DFT results

Crystal  Case  Functional  Remark  Result
amorphous In-Ga-Zn-O (In:Ga:Zn = 1:1:4)  O atom (bonded to 1 In and 2 Zn; 3.32 Å from the defect) at an O vacancy holding one H (charge -1; as H on metal; the missing O was bonded to 1 In and 2 Zn; nearest metals Zn at 1.6 Å, Zn at 1.8 Å, In at 1.8 Å, In at 2.8 Å and Zn at 2.8 Å)  r²SCAN  not checked against measurements; a learned potential made the glass; metals trap two of the electrons, and in HSE06 such forms are almost never as stable as charge +1; without the cell's charged background, about 0.2 eV higher per unit of positive charge; with the core hole its sign may differ  initial-state O 1s binding-energy shift (relative to its element's mean in the defect-free film) -0.34 eV; initial-state O 1s binding-energy shift (relative to the same atom without the defect) -0.09 eV
amorphous ternary oxide containing indium and gallium in a mole ratio of 1 to 5  O atom (bonded to 3 Ga at 1.87 to 2.02 Å), defect-free, quenched sample 7  LAK on r2SCAN geometries  such values missed their lab check; a learned potential made the glass  quadrupole coupling C_Q of ¹⁷O 6.36 MHz
cubic SrTiO3  selenium replacing oxygen  r²SCAN  -  distance from the Se atom to its nearest neighbour, O (charge +4) 1.82 Å; displacement of the Se atom from the lattice site (charge +4) 1.07 Å; distance from the Se atom to its nearest neighbour, O (charge +2) 1.87 Å; displacement of the Se atom from the lattice site (charge +2) 0.12 Å; distance from the Se atom to its nearest neighbour, Ti (charge 0) 2.30 Å; displacement of the Se atom from the lattice site (charge 0) 0.30 Å
oxygen vacancy near the a-SiO2/β-Ga2O3(010) interface  3.7 Å into the β-Ga2O3 from interface 1, at a site bonded to 3 Ga  TASK  one site in one model; the same calculation in HSE06 missed its lab check  transition level above valence band of β-Ga2O3 (+2/0) 2.28 eV